Relaxed structures from a DFT study of interstitial F at the As core of the 30° Shockley partial in GaAs (F-43m)

They can include metastable forms and reference structures, such as a clean host or a free molecule. Learned potentials proposed many of the starting structures, and made any amorphous part.

The defect in the dipole's cell (As288FGa288, charge -1), relaxed in r2SCAN:
577
Lattice="21.4436 -19.6645 0.9696 20.3312 19.6645 -0.8532 0 0 16.0337" pbc="T T T"
As 12.497 9.413 -0.357
Ga 28.728 10.211 -0.286
As 17.196 6.129 -0.185
As 24.151 6.113 -0.152
Ga 19.515 6.936 -0.151
Ga 26.458 6.925 -0.204
As 19.491 9.39 -0.16
As 26.43 9.375 -0.205
Ga 14.832 10.217 -0.23
Ga 21.807 10.2 -0.151
As 14.858 12.678 -0.2
Ga 17.256 3.675 -0.123
Ga 24.213 3.662 -0.102
As 21.809 12.654 -0.111
Ga 17.189 13.486 -0.124
Ga 24.119 13.471 -0.135
As 17.249 15.942 -0.035
As 24.142 15.924 -0.049
Ga 19.575 16.775 -0.002
Ga 26.855 -2.859 0.233
Ga 12.975 -2.905 0.251
As 29.299 -6.922 0.405
As 31.651 -3.576 0.397
Ga 10.734 -6.311 0.454
Ga 31.63 -6.056 0.498
As 10.756 -3.907 0.469
As 8.398 -7.023 0.598
Ga 6.108 -2.907 0.75
Ga 34.012 -2.802 0.868
As 6.125 -0.449 1.006
Ga 3.902 0.437 1.041
As 41.195 -0.425 1.125
Ga 38.92 0.416 1.177
As 4.229 2.883 1.243
As 34.191 -0.362 1.294
Ga 6.601 3.671 1.33
As 6.646 6.138 1.404
Ga 34.499 3.746 1.513
As 34.532 6.189 1.54
Ga 8.987 6.939 1.569
Ga 11.332 10.263 1.62
As 11.428 2.793 1.683
As 32.199 2.988 1.679
As 13.69 6.127 1.719
Ga 29.913 6.974 1.668
As 29.903 9.407 1.684
Ga 13.74 3.665 1.789
As 27.623 6.121 1.791
Ga 16.016 6.943 1.803
As 16.003 9.401 1.786
As 22.965 9.381 1.847
Ga 18.327 10.209 1.842
Ga 25.276 10.191 1.808
As 25.272 12.639 1.843
As 9.591 -0.666 1.882
As 25.376 2.848 1.908
As 18.438 2.854 1.9
Ga 20.745 3.667 1.914
Ga 27.676 3.667 1.85
As 20.683 6.119 1.86
Ga 22.994 6.929 1.854
As 18.341 12.666 1.882
Ga 20.66 13.48 1.903
As 16.314 -0.424 2.034
As 23.198 -0.424 2.037
As 30.05 -0.406 1.954
Ga 11.792 0.363 2.016
Ga 18.592 0.403 2.025
Ga 25.503 0.396 2.004
As 20.704 15.936 1.99
Ga 23.015 16.769 1.976
As 18.731 -16.786 2.22
Ga 21.043 -15.952 2.196
As 14.133 -3.722 2.249
As 21.029 -3.687 2.176
Ga 16.414 -2.876 2.179
Ga 23.342 -2.874 2.184
As 21.11 -13.498 2.264
Ga 16.505 -12.67 2.316
Ga 23.429 -12.677 2.283
As 16.502 -10.219 2.33
As 23.451 -10.221 2.299
Ga 18.812 -9.406 2.29
As 18.782 -6.952 2.262
As 25.766 -6.948 2.313
Ga 14.168 -6.171 2.318
Ga 21.095 -6.14 2.252
As 28.051 -3.672 2.283
Ga 30.375 -2.817 2.322
Ga 11.894 -9.482 2.442
Ga 25.775 -9.403 2.353
As 11.892 -7.057 2.445
Ga 28.093 -6.127 2.381
Ga 9.59 -3.059 2.442
Ga 32.184 0.648 2.381
As 30.453 -10.247 2.49
As 32.798 -6.925 2.538
Ga 7.246 -6.213 2.62
As 7.266 -3.776 2.684
Ga 35.142 -6.145 2.764
As 35.2 -3.687 2.853
Ga 7.52 0.35 2.889
Ga 37.557 -2.886 2.954
As 2.772 -0.431 3.014
Ga 0.516 0.423 3.058
As 37.816 -0.435 3.183
Ga 35.529 0.367 3.271
As 7.817 2.796 3.311
As 35.627 2.857 3.471
Ga 10.189 3.58 3.621
As 10.17 6.073 3.592
Ga 33.383 6.992 3.568
As 12.5 9.413 3.648
Ga 31.089 3.84 3.693
As 31.055 6.253 3.681
Ga 12.495 6.936 3.694
Ga 28.745 10.191 3.707
As 14.942 2.852 3.829
As 28.843 2.857 3.843
As 17.196 6.129 3.821
Ga 26.464 6.934 3.802
As 19.493 9.391 3.846
As 26.436 9.381 3.799
Ga 14.832 10.224 3.778
As 14.855 12.687 3.811
As 21.91 2.847 3.931
Ga 17.254 3.675 3.881
Ga 24.213 3.661 3.908
As 24.157 6.114 3.856
Ga 19.515 6.937 3.856
Ga 21.81 10.203 3.855
As 21.819 12.658 3.891
Ga 17.189 13.491 3.891
Ga 24.133 13.472 3.861
As 24.177 15.926 3.933
Ga 15.146 0.402 4.011
Ga 22.038 0.395 4.038
Ga 28.911 0.378 3.976
As 17.25 15.948 3.99
Ga 19.582 16.778 4.016
As 12.888 -0.445 4.06
As 19.74 -0.418 4.054
As 26.621 -0.422 4.052
As 22.187 -16.782 4.19
Ga 17.589 -15.964 4.246
Ga 24.52 -15.95 4.213
As 17.563 -3.687 4.201
As 24.523 -3.69 4.216
Ga 12.964 -2.901 4.237
Ga 19.864 -2.87 4.173
As 17.646 -13.504 4.308
As 24.591 -13.495 4.288
Ga 19.958 -12.685 4.28
As 19.967 -10.227 4.296
Ga 15.348 -9.409 4.348
Ga 22.285 -9.413 4.301
As 15.321 -6.962 4.329
As 22.263 -6.957 4.27
Ga 17.623 -6.139 4.27
Ga 24.582 -6.142 4.3
Ga 26.842 -2.865 4.251
Ga 26.929 -12.692 4.363
As 13.048 -10.238 4.445
As 26.956 -10.226 4.366
As 29.3 -6.926 4.411
Ga 10.728 -6.237 4.441
As 10.717 -3.813 4.444
As 31.664 -3.578 4.403
Ga 29.288 -9.399 4.466
Ga 31.633 -6.061 4.504
As 8.417 -7.041 4.579
Ga 6.152 -2.901 4.713
As 6.256 -0.439 4.832
Ga 34.047 -2.843 4.863
Ga 32.26 0.645 4.867
Ga 4.008 0.417 4.972
As 41.214 -0.425 5.199
Ga 38.911 0.411 5.247
As 4.256 2.869 5.224
As 34.386 -0.431 5.291
Ga 6.626 3.645 5.307
As 6.659 6.118 5.392
Ga 34.517 3.752 5.494
As 9.487 -0.621 5.597
As 32.234 2.97 5.643
As 34.539 6.192 5.551
Ga 8.995 6.932 5.556
Ga 11.333 10.26 5.625
As 11.42 2.796 5.689
As 13.689 6.128 5.724
Ga 29.907 6.997 5.713
As 29.894 9.431 5.715
Ga 13.726 3.665 5.791
Ga 27.67 3.677 5.83
As 27.62 6.131 5.801
Ga 16.015 6.943 5.807
As 16.006 9.402 5.791
Ga 18.333 10.21 5.848
Ga 25.274 10.189 5.814
As 25.274 12.636 5.845
As 30.24 -0.352 5.946
As 18.425 2.853 5.91
As 25.373 2.85 5.919
Ga 20.737 3.663 5.925
As 20.679 6.117 5.868
Ga 22.992 6.926 5.859
As 22.964 9.378 5.853
As 18.356 12.668 5.887
Ga 20.678 13.486 5.907
Ga 11.627 0.343 6
Ga 18.56 0.402 6.044
Ga 25.474 0.398 6.043
As 20.744 15.945 5.992
Ga 23.071 16.771 5.966
As 16.263 -0.417 6.059
As 23.181 -0.425 6.069
As 18.735 -16.788 6.238
Ga 21.053 -15.963 6.212
As 21.029 -3.687 6.195
Ga 16.388 -2.869 6.196
Ga 23.341 -2.874 6.2
As 21.116 -13.506 6.279
Ga 16.509 -12.665 6.325
Ga 23.44 -12.69 6.299
As 16.504 -10.216 6.347
As 23.458 -10.23 6.31
Ga 18.812 -9.404 6.304
As 18.782 -6.952 6.28
As 25.777 -6.951 6.318
Ga 14.15 -6.149 6.334
Ga 21.094 -6.14 6.266
As 14.097 -3.699 6.267
As 28.073 -3.657 6.287
Ga 30.401 -2.783 6.32
Ga 25.785 -9.412 6.357
Ga 28.104 -6.118 6.386
Ga 9.55 -2.89 6.42
As 30.455 -10.254 6.491
Ga 11.877 -9.434 6.459
As 11.858 -6.995 6.459
As 32.796 -6.928 6.548
Ga 7.257 -6.246 6.593
As 7.294 -3.825 6.631
Ga 7.64 0.364 6.743
Ga 35.137 -6.146 6.782
As 35.186 -3.687 6.887
Ga 37.54 -2.879 6.973
As 3.014 -0.437 7.046
Ga 0.682 0.409 7.086
As 37.722 -0.419 7.227
Ga 35.425 0.445 7.348
As 7.812 2.795 7.312
As 35.613 2.902 7.489
Ga 10.161 3.613 7.601
As 10.167 6.094 7.595
Ga 33.375 6.993 7.574
Ga 31.089 3.722 7.679
As 31.074 6.173 7.681
Ga 12.495 6.939 7.699
As 12.502 9.414 7.656
Ga 28.73 10.227 7.727
As 14.913 2.856 7.84
As 28.815 2.881 7.841
As 17.188 6.126 7.829
Ga 26.459 6.932 7.813
As 26.431 9.383 7.81
Ga 14.836 10.218 7.785
As 14.866 12.679 7.816
Ga 28.996 0.437 7.912
As 21.905 2.846 7.942
Ga 17.236 3.67 7.893
Ga 24.212 3.664 7.918
As 24.151 6.116 7.866
Ga 19.509 6.933 7.865
As 19.491 9.389 7.855
Ga 21.81 10.2 7.862
As 21.822 12.657 7.901
Ga 17.199 13.487 7.893
Ga 24.138 13.467 7.87
As 24.184 15.926 7.948
As 26.694 -0.412 8.03
Ga 15.062 0.409 8.038
As 17.27 15.943 7.984
Ga 19.606 16.77 8.016
As 12.765 -0.442 8.05
As 19.707 -0.419 8.072
Ga 22.011 0.395 8.057
As 22.231 -16.79 8.198
Ga 24.566 -15.98 8.214
As 17.545 -3.685 8.213
As 24.537 -3.686 8.221
Ga 19.85 -2.87 8.185
Ga 17.594 -15.959 8.259
As 17.648 -13.502 8.316
As 24.615 -13.518 8.3
Ga 19.96 -12.684 8.287
As 19.974 -10.228 8.303
Ga 22.29 -9.412 8.306
As 15.304 -6.954 8.34
As 22.272 -6.956 8.276
Ga 17.61 -6.137 8.281
Ga 24.592 -6.141 8.303
Ga 12.913 -2.89 8.264
Ga 26.857 -2.858 8.251
Ga 26.951 -12.71 8.363
As 26.964 -10.24 8.371
Ga 15.336 -9.405 8.358
As 29.299 -6.931 8.418
As 31.649 -3.581 8.412
As 13.03 -10.223 8.453
Ga 29.292 -9.405 8.469
Ga 10.684 -6.165 8.461
Ga 31.628 -6.062 8.512
As 10.634 -3.723 8.454
As 8.387 -7.004 8.606
Ga 6.192 -3.014 8.655
As 6.656 -0.598 8.739
Ga 34.008 -2.806 8.884
Ga 4.248 0.395 9.104
As 41.247 -0.431 9.153
Ga 38.956 0.414 9.198
As 34.175 -0.366 9.307
As 4.306 2.858 9.255
Ga 6.652 3.644 9.317
As 6.676 6.12 9.41
Ga 34.497 3.745 9.529
As 34.533 6.186 9.556
Ga 9.007 6.944 9.572
Ga 11.338 10.265 9.633
As 11.341 2.836 9.701
As 32.198 2.99 9.695
As 13.672 6.12 9.736
Ga 29.911 6.994 9.689
As 29.891 9.433 9.709
Ga 13.698 3.65 9.809
As 27.623 6.13 9.809
Ga 16.005 6.933 9.819
As 16.002 9.396 9.803
Ga 25.263 10.174 9.826
As 8.981 -0.595 9.91
Ga 11.443 0.39 9.922
As 18.412 2.85 9.918
As 25.379 2.851 9.925
Ga 20.728 3.659 9.932
Ga 27.678 3.674 9.867
As 20.671 6.111 9.877
Ga 22.984 6.92 9.871
As 22.954 9.37 9.864
Ga 18.329 10.207 9.858
As 25.245 12.618 9.866
As 18.353 12.667 9.898
Ga 20.677 13.483 9.918
As 30.046 -0.409 9.968
Ga 25.511 0.399 10.022
As 20.745 15.942 10.006
Ga 23.074 16.766 9.993
As 16.199 -0.415 10.074
As 23.209 -0.424 10.057
Ga 18.515 0.4 10.056
As 18.753 -16.788 10.237
Ga 21.071 -15.963 10.211
As 21.035 -3.689 10.195
Ga 16.364 -2.866 10.203
Ga 23.348 -2.875 10.202
As 21.123 -13.507 10.279
Ga 16.505 -12.669 10.332
Ga 23.445 -12.689 10.295
As 16.505 -10.22 10.347
As 23.46 -10.232 10.312
Ga 18.814 -9.406 10.307
As 18.787 -6.955 10.28
As 25.772 -6.959 10.323
Ga 14.132 -6.138 10.345
Ga 21.098 -6.141 10.269
As 14.066 -3.686 10.28
As 28.053 -3.678 10.298
Ga 30.375 -2.82 10.337
Ga 25.785 -9.417 10.358
Ga 28.097 -6.133 10.395
Ga 32.175 0.649 10.395
As 30.459 -10.245 10.501
Ga 11.861 -9.4 10.465
As 11.825 -6.946 10.473
Ga 9.415 -2.952 10.472
As 32.801 -6.924 10.553
Ga 7.214 -6.258 10.642
As 7.181 -3.833 10.71
Ga 35.145 -6.144 10.778
As 35.202 -3.687 10.866
Ga 37.562 -2.889 10.964
As 2.945 -0.431 11.016
Ga 0.63 0.418 11.049
As 37.806 -0.436 11.179
Ga 35.521 0.365 11.273
As 7.817 2.983 11.414
As 35.631 2.853 11.48
As 10.189 6.137 11.622
Ga 33.378 7.001 11.57
Ga 8.023 0.597 11.728
Ga 10.191 3.669 11.688
Ga 31.088 3.843 11.707
As 31.054 6.257 11.695
Ga 12.512 6.964 11.72
As 12.51 9.433 11.668
Ga 28.737 10.208 11.74
As 17.178 6.116 11.84
Ga 26.463 6.936 11.82
As 26.431 9.384 11.82
Ga 14.84 10.233 11.795
As 14.861 12.694 11.826
As 14.89 2.848 11.853
As 21.906 2.846 11.944
As 28.844 2.858 11.858
Ga 17.223 3.657 11.9
Ga 24.212 3.661 11.924
As 24.155 6.114 11.872
Ga 19.502 6.926 11.874
As 19.487 9.384 11.865
Ga 21.805 10.198 11.874
As 21.816 12.655 11.915
Ga 17.194 13.495 11.904
Ga 24.13 13.469 11.892
As 19.729 -0.422 12.048
Ga 14.928 0.392 12.025
Ga 22.032 0.395 12.043
Ga 28.913 0.378 11.992
As 24.175 15.929 11.984
As 17.256 15.95 12
Ga 19.589 16.779 12.022
As 12.554 -0.425 12.075
As 26.627 -0.424 12.067
As 22.225 -16.785 12.206
Ga 24.56 -15.966 12.231
As 17.551 -3.688 12.202
As 24.53 -3.695 12.229
Ga 19.855 -2.873 12.181
Ga 17.594 -15.966 12.256
As 17.651 -13.508 12.317
As 24.61 -13.506 12.297
Ga 19.963 -12.688 12.288
As 19.974 -10.231 12.307
Ga 22.29 -9.415 12.31
As 15.313 -6.958 12.33
As 22.269 -6.96 12.282
Ga 17.618 -6.139 12.278
Ga 24.589 -6.148 12.311
Ga 12.875 -2.86 12.268
Ga 26.848 -2.867 12.266
Ga 26.943 -12.692 12.366
As 13.041 -10.225 12.433
As 26.963 -10.226 12.376
Ga 15.345 -9.405 12.356
As 29.303 -6.927 12.426
As 31.665 -3.578 12.417
Ga 29.295 -9.4 12.481
Ga 10.651 -6.123 12.492
Ga 31.635 -6.06 12.519
As 10.578 -3.645 12.516
As 8.38 -7.016 12.629
Ga 6.156 -2.919 12.772
Ga 34.047 -2.843 12.876
F 9.504 0.566 12.862
Ga 32.258 0.645 12.878
As 6.304 -0.454 13.046
As 41.207 -0.42 13.149
Ga 4.047 0.446 13.056
Ga 38.906 0.413 13.222
As 34.383 -0.43 13.299
As 4.265 2.898 13.274
Ga 6.606 3.751 13.392
As 6.648 6.194 13.44
Ga 34.518 3.75 13.499
As 34.541 6.19 13.548
Ga 9.001 6.957 13.595
Ga 11.337 10.27 13.646
As 11.406 2.84 13.749
As 32.235 2.969 13.654
Ga 29.907 6.992 13.729
As 29.893 9.426 13.732
Ga 13.727 3.668 13.844
Ga 27.67 3.675 13.845
As 13.687 6.132 13.752
As 27.619 6.128 13.817
Ga 16.013 6.942 13.832
As 16.004 9.401 13.81
Ga 25.27 10.185 13.838
As 25.373 2.849 13.933
As 18.42 2.85 13.919
Ga 20.734 3.66 13.936
As 20.675 6.113 13.884
Ga 22.989 6.923 13.876
As 22.959 9.376 13.873
Ga 18.329 10.208 13.867
As 25.259 12.633 13.882
As 18.347 12.664 13.904
Ga 20.666 13.483 13.927
As 16.231 -0.421 14.008
As 30.241 -0.351 13.963
Ga 18.539 0.398 14.017
As 20.718 15.939 14.013
Ga 23.031 16.777 14.003
As 23.185 -0.428 14.071
Ga 25.476 0.396 14.054
As 18.737 -16.787 14.246
Ga 21.056 -15.96 14.219
As 21.031 -3.69 14.199
Ga 16.374 -2.87 14.189
Ga 23.343 -2.878 14.209
Ga 11.446 0.401 14.165
As 21.117 -13.503 14.286
Ga 16.511 -12.668 14.332
Ga 23.441 -12.685 14.302
As 16.507 -10.22 14.349
As 23.46 -10.226 14.32
Ga 18.815 -9.406 14.311
As 18.786 -6.955 14.284
As 25.779 -6.949 14.332
Ga 14.147 -6.154 14.334
Ga 21.096 -6.142 14.275
As 14.081 -3.702 14.25
As 28.075 -3.657 14.304
Ga 30.404 -2.782 14.336
Ga 11.876 -9.446 14.447
Ga 25.786 -9.41 14.369
As 11.855 -7.006 14.43
Ga 28.107 -6.117 14.402
As 30.458 -10.235 14.518
As 32.797 -6.92 14.566
Ga 7.23 -6.223 14.66
Ga 9.508 -2.976 14.67
Ga 35.139 -6.141 14.798
As 7.223 -3.787 14.754
As 35.185 -3.683 14.9
Ga 37.537 -2.874 14.981
As 2.848 -0.419 15.01
Ga 0.574 0.421 15.054
Ga 7.309 0.392 15.132
As 37.722 -0.414 15.219
As 9.485 -0.616 15.413
Ga 35.424 0.447 15.353
As 7.758 2.833 15.371
As 35.608 2.906 15.499
As 10.155 6.09 15.635
Ga 33.382 6.976 15.575
Ga 10.15 3.604 15.671
Ga 31.091 3.714 15.694
As 31.078 6.163 15.692
Ga 12.49 6.938 15.727
Ga 28.995 0.435 15.929
As 14.949 2.846 15.862
As 28.815 2.877 15.857
As 19.715 -0.421 16.05
As 26.691 -0.412 16.046
Ga 15.164 0.393 16.04
As 21.907 2.845 15.953
As 12.914 -0.455 16.052
Ga 22.015 0.392 16.053
As 22.198 -16.781 16.217
Ga 24.527 -15.948 16.244
As 17.551 -3.69 16.202
As 24.534 -3.686 16.236
Ga 19.854 -2.872 16.186
Ga 17.589 -15.957 16.269
As 17.645 -13.499 16.328
As 24.595 -13.491 16.314
Ga 19.958 -12.682 16.298
As 19.971 -10.225 16.316
Ga 22.288 -9.41 16.319
As 15.314 -6.967 16.333
As 22.269 -6.954 16.29
Ga 17.617 -6.142 16.283
Ga 24.59 -6.141 16.318
Ga 26.925 -12.668 16.403
As 13.04 -10.246 16.439
As 26.954 -10.209 16.399
Ga 15.343 -9.418 16.362
Ga 29.29 -9.394 16.495
